Computed values

formula; space group; case; functional; remark; surface energy γ [J m-2]
InGa4PAs4; R3m; (11-20) surface, 8.1 Å film; r2SCAN+D3(BJ)-ATM; doubtful: it includes the strain energy of another functional's geometry; 0.75
(110) cubic AgCd surface; Pm-3m; 11.7-Å-thick slab; DFT-LDA; -; 1.03
(11-20) rhombohedral ZnAlPS surface; R3m; 13.4-Å-thick slab; HISS; doubtful: it includes the strain energy of another functional's geometry; 0.81
(11-20) hexagonal TaNb₂VN₄ surface; P-6m2; 4.3-Å-thick slab; MACE-MPA-0 (machine-learned potential); -; 2.29
(100) tetragonal La₃Ni₂N₃P₂ surface; I4/mmm; 5.7-Å-thick slab; DFT (PBEsol); -; 1.60
(010) orthorhombic Mg₂Rh₃Si surface; Cmmm; 19.0-Å-thick slab; DFT (PBEsol); -; 2.01
BaIrPdO6; P312; (11-20) surface, 5.2 Å film; HSE06 hybrid DFT; doubtful: it includes the strain energy of another functional's geometry; 0.95
(100) tetragonal MnGe₄Se₅ surface; I4; 8.7-Å-thick slab; SevenNet-l3i5 (machine-learned potential); -; 0.20
(100) orthorhombic Mg₅Sb surface; Cmmm; 11.1-Å-thick slab; r2SCAN meta-GGA; -; 0.64
(001) orthorhombic HfTi₅Ga₆ surface; Immm; 17.9-Å-thick slab; DFT (PBEsol); -; 1.67
(100) alpha-Sr₂VO₄ surface; -; 3.8-Å-thick slab; r2SCAN+rVV10; doubtful: it includes the strain energy of another functional's geometry; 1.18
(100) tetragonal ordered ZnS₀.₈Te₀.₂ surface; I-4; 4.3-Å-thick slab; MACE-MPA-0 (machine-learned potential); -; 0.57
(100) tetragonal CuHg₂BS₄ surface; I-4; 13.6-Å-thick slab; DFT (PBEsol); -; 0.63
(111) L12-ordered AgCu₃ surface; -; 4.3-Å-thick slab; EAM (force field); -; 1.06
(001) orthorhombic Ti₅Ni₆Al surface; Immm; 6.0-Å-thick slab; vdW-DF2; doubtful: it includes the strain energy of another functional's geometry; 1.44
SrCu2As2; P4/nmm; (100) surface, 6.4 Å film; optPBE-vdW; doubtful: it includes the strain energy of another functional's geometry; 0.77